At the r²SCAN level, GaHgNaF6 [P-31c] shows a formation energy of -2.50 eV/atom.

According to r2SCAN+rVV10, Ba2BiSb [Amm2] has a quadrupole coupling size (Sb) of 618 MHz and a highest NQR line (Sb) of 185 MHz.

According to r²SCAN, Fr3CrH6 [Fm-3m] has an electrons per atom (filled shells, Cr 3d) of 4.8, a band centre from the valence band top (filled shells, Cr 3d) of -0.59 eV, an electrons per atom (filled shells, H 1s) of 1.4 and a band centre from the valence band top (filled shells, H 1s) of -1.56 eV.

According to HSE, TiCrS3 [R-3] has a calculated least direct gap of 1.06 eV.

According to r2SCAN+U+rVV10, Ge3VCl9 [Cc] has a field gradient Vzz (V) of -8.25 ×10²¹ V/m², a field gradient's asymmetry (V) of 0.34, a quadrupole coupling size (V) of 10.4 MHz and a highest NQR line (V) of 2.20 MHz.

According to r²SCAN, Al5Ir2 [P6_3/mmc] has a plasma frequency of 2.12 eV, a rms Fermi velocity of 5.64 ×10⁵ m/s, a resistivity times mean free path of 63.8 ×10⁻¹⁶ Ω m², a lowest plasma frequency of 1.63 eV, a highest plasma frequency of 2.32 eV and a resistivity times mean free path along best axis of 56.5 ×10⁻¹⁶ Ω m².

According to r²SCAN, Pd3MgP2 [C2/m] has a nearest neighbours (Pd–P) of 2.29 Å, a nearest neighbours (Mg–P) of 2.79 Å and a nearest neighbours (Mg–Pd) of 2.86 Å.

According to r²SCAN, GaY4CTe [Cmcm] has an electrons per atom (filled shells, Y 4d) of 2.0, an electrons per atom (filled shells, Ga 4s) of 1.2, a band centre from the Fermi level (filled shells, Ga 4s) of -6.20 eV, an electrons per atom (filled shells, Ga 4p) of 2.7, a band centre from the Fermi level (filled shells, Ga 4p) of -1.48 eV and an electrons per atom (filled shells, C 2p) of 3.3.

According to r2SCAN shifted to the HSE06 gap, Sr2LaBiO6 [C2/m] has an onset of direct absorption at 1 per μm of 4.00 eV, a calculated onset above band gap of 0.60 eV, an onset of direct absorption at 10 per μm of 4.31 eV, a direct absorption at 589 nm of 0.00 per μm and an efficiency of an ideal solar cell 0.5 μm thick by direct absorption of 0.0 %.

At the r²SCAN level, GaRh6Mo [P4/mmm] shows an elastic constant (C11) of 473 GPa, an elastic constant (C12) of 117 GPa, an elastic constant (C13) of 198 GPa, an elastic constant (C33) of 416 GPa, an elastic constant (C44) of 186 GPa and an elastic constant (C66) of 75.3 GPa.

According to r2SCAN+rVV10, TlAc2PaS6 [R3] has a nearest neighbours (Pa–S) of 2.65 Å, a nearest neighbours (Ac–S) of 2.93 Å and a nearest neighbours (Tl–S) of 3.03 Å.

At the r2SCAN+rVV10 level, C13H12Cl3N3Zn [P-1] shows a field gradient Vzz (Zn) of -2.62 ×10²¹ V/m², a field gradient's asymmetry (Zn) of 0.47, a quadrupole coupling size (Zn) of 7.72 MHz and a highest NQR line (Zn) of 2.23 MHz.

According to r2SCAN+rVV10, InLa2Te [Cmcm] has a shear modulus of 28.4 GPa, a Young's modulus of 72.9 GPa, a Poisson ratio of 0.28, a density of 6.48 g/cm³, a hydrostatic bulk modulus of 55.7 GPa and a universal anisotropy index of 1.7.

At the r²SCAN level, SnZn6Ca12 [Im-3] shows an interband ε2 (3 eV) of 5.1 and an interband ε2 (5 eV) of 3.2.

At the r2SCAN+U level, Cu2CaTl3F9 [C2] shows an energy above hull of 22 meV/atom, a density of 6.92 g/cm³ and a formation energy with spin-orbit coupling of -2.339 eV/atom.

At the r²SCAN level, NbEuNa5P4 [Cc] shows a formation energy of -0.78 eV/atom.